Computed values

| crystal | space group | method | density ρ [g/cm³] | average nearest-neighbor distance ⟨dNN⟩ [Å] | unit-cell parameter a [Å] | unit cell dimension b [Å] | c-axis length [Å] | mean P-site bond distance (CN = 2) [Å] |
|---|---|---|---|---|---|---|---|---|
| ordered Rb2Zr0.5Ti0.5P2 | #23 | HSE06 hybrid DFT | 3.007 | 2.827 | 6.597 | 7.472 | 13.55 | 2.458 |